{"compound": "intermetallic V12MnAl3", "space_group": "Pmmm", "system": "neutral vanadium vacancy (site 2 of 5), supercell of 32 atoms", "method": "DFT-LDA", "density of states within about 0.4 eV of the Fermi level [states/eV per atom]": 1.114}
{"compound": "tin telluride Sn4Te5", "space_group": "P-3m1", "system": "S substituting for Te (site 1 of 3), x_S = 20%", "method": "r2SCAN+rVV10", "lattice constant a [Å]": 4.271, "lattice constant c [Å]": 17.15, "mean distance from the doped site to its 6 nearest neighbours [Å]": 2.910, "change in volume per atom [%]": -5.512}
{"compound": "ordered MoSe1.5Te0.5", "system": "neutral Se antisite on the Te site in a sheet, supercell of 36 atoms", "method": "HSE", "calculated widest gap near the Fermi level [eV]": 1.836, "calculated gap between filled and empty levels [eV]": 1.836}
{"compound": "Hf2ZrTiSe8", "system": "Cl substituting for Se (site 2 of 4) in a sheet, 1 in 16", "method": "TASK", "work function [eV]": 4.78}
{"compound": "sodium lanthanum thallium iodide NaLaTl2I6", "space_group": "R3", "method": "r2SCAN+rVV10", "energy of formation [eV/atom]": -1.49}
{"compound": "ferroelectric LiNbO3", "space_group": "R3c", "system": "Pt substituting for Li, 1 in 14", "method": "optB86b-vdW", "net spin moment of the cell [μB]": 0.998, "largest spin moment on one atom [μB]": 0.714}
{"compound": "Pb2SnSeTe2", "space_group": "P1", "system": "neutral Se vacancy (next to 4 Pb and 2 Sn), 24-atom cell", "method": "DFT-LDA", "calculated gap between filled and empty levels [eV]": 0.000}
{"compound": "Mo4NbSSe9", "system": "ultrathin sheet", "method": "r²SCAN", "lattice constant a [Å]": 5.800, "lattice constant b [Å]": 16.72, "height between the outermost atoms [Å]": 3.362}